amorphous phase of InGaZnO$_{4}$ (270 K/ps quench), O atom (bonded to 3 In and 1 Ga; 3.53 Å from the defect) at interstitial H (charge +1; as a hydroxyl; nearest metals Ga at 2.6 Å, Zn at 2.7 Å, In at 2.7 Å, In at 3.0 Å and In at 3.0 Å) | LAK on r2SCAN geometries (remark: such values missed their lab check; a learned potential made the glass; includes a lasting rearrangement of the glass) | ¹⁷O quadrupolar coupling constant C_Q -2.71 MHz